DFT results

Hf3ZrO (space group Pm-3m) was studied in HSE06, where its lowest ω_opt(Γ) (< 0 if imaginary) equals 104.6 1/cm.
Li3O4U (space group I4/mmm, no. 139) (+2% axial strain in the [100] direction) was studied in PBEsol, where its mean atomic volume equals 10.4 Å^3/atom.
RbAg2CuS2 (space group I4/mmm) was studied in PBEsol, where its theoretical band-gap energy equals 0.23 eV.
Se3Ti2 (space group R-3c, no. 167) (biaxially strained by -0.5% in the (0001) plane) was studied in GFN1-xTB (tight binding), where its lowest ω_opt(Γ) (< 0 if imaginary) equals 92.23 1/cm.
VMn2Al (space group Fm-3m) was studied in PBEsol (remark: doubtful), where its mean atomic volume equals 11.8 Å^3/atom.
VPd2 (space group Immm) (-0.8% uniaxial strain along [001]) was studied in r2SCAN, where its theoretical band-gap energy equals 0.00 eV.
Al3Cu2Sr (space group P6/mmm, no. 191) was studied in r²SCAN+rVV10, where its mean atomic volume equals 17.8 Å^3/atom.
Within r2SCAN, CaLiS3Sc (space group C2/m, no. 12) is found to have a mean atomic volume of 19.4 Å^3/atom.
Within HSE06, As2In5NP2 (space group R3m, no. 160) (under 2 GPa pressure) is found to have a theoretical band-gap energy of 0.00 eV.
BrMgSbSe2 (space group C2/m, no. 12) was studied in PBEsol, where its S-wave velocity of the polycrystalline material equals 1.997 km/s and its θD^el equals 224.2 K.
Within PBEsol on HSE06 bands + spin-orbit coupling, STeW (space group R3m, no. 160) is found to have a hole mobility within the (001) plane at room temperature of 207.4 cm² V⁻¹ s⁻¹, a hole drift mobility μp (∥ c, T = 300 K) of 88.98 cm² V⁻¹ s⁻¹, a ⟨μh⟩ in the strained plane (300 K) of 207.4 cm² V⁻¹ s⁻¹ and a μh (300 K, perpendicular to the strained plane) of 88.98 cm² V⁻¹ s⁻¹.
CdPbSSe (space group R3m, no. 160) was studied in PET-MAD-S 1.6 (machine-learned potential), where its elastic constant C44 equals 27.22 GPa, its ν (Hill average) equals 0.331, its longitudinal sound velocity vl (polycrystalline) equals 3.571 km/s, its S-wave velocity of the polycrystalline material equals 1.795 km/s and its θD^el equals 206.0 K.
Within PBEsol, Ag2CdCl6Ge (space group R3, no. 146) is found to have a formation energy of -0.75 eV per atom.
Within PBEsol+DMFT, CoRbSe2 (space group I-4m2, no. 119) is found to have a maximum long-time d-shell magnetic moment in the paramagnetic phase of 0.438 Bohr magnetons, a maximum instantaneous local moment of a d shell of 1.563 Bohr magnetons and a quasiparticle mass renormalization of 1.421.
Within TM, elpasolite Br6Cs2InNa is found to have a formation energy of -1.65 eV per atom.
Within r2SCAN, Cd3In (space group Pm-3m) is found to have a lowest ω_opt(Γ) (< 0 if imaginary) of 56.68 1/cm.